Computed values

r²SCAN run on monoclinic Zn₂Ag₂Y₃ in C2/m, no. 12 finished: mean Bader charge (Y) = 1.52 e, mean Bader charge (Ag) = -1.54 e, mean Bader charge (Zn) = -0.74 e
r2SCAN+rVV10 run on tetragonal BaCs₂I₂Cl₂ in I4/mmm, no. 139 finished: mean Bader charge (Cs) = 0.86 e, mean Bader charge (Ba) = 1.54 e, mean Bader charge (I) = -0.80 e, mean Bader charge (Cl) = -0.83 e
r2SCAN+rVV10 run on monoclinic Sn₅KBr₁₁ in C2/m, no. 12 finished: mean Bader charge (K) = 0.89 e, mean Bader charge (Sn) = 1.18 e, mean Bader charge (Br) = -0.62 e
r2SCAN+rVV10 run on In2Hf3Se6 in C2/m finished: mean Bader charge (In) = 0.69 e, mean Bader charge (Hf) = 1.91 e, mean Bader charge (Se) = -1.18 e
r²SCAN run on tetragonal Y₄Se₇ in P4̄2m, no. 111 finished: mean Bader charge (Y) = 1.94 e, mean Bader charge (Se) = -1.11 e
r2SCAN+U run on monoclinic RhFeAc₂O₆ in P2₁/c, no. 14 finished: mean Bader charge (Fe) = 1.89 e, mean Bader charge (Rh) = 1.32 e, mean Bader charge (Ac) = 2.28 e, mean Bader charge (O) = -1.30 e
r2SCAN+rVV10 run on monoclinic InAcSe₃ in C2/m, no. 12 finished: mean Bader charge (In) = 1.16 e, mean Bader charge (Ac) = 2.04 e, mean Bader charge (Se) = -1.07 e
r²SCAN run on β-AlCaF₅ finished: mean Bader charge (Ca) = 1.71 e, mean Bader charge (Al) = 2.64 e, mean Bader charge (F) = -0.87 e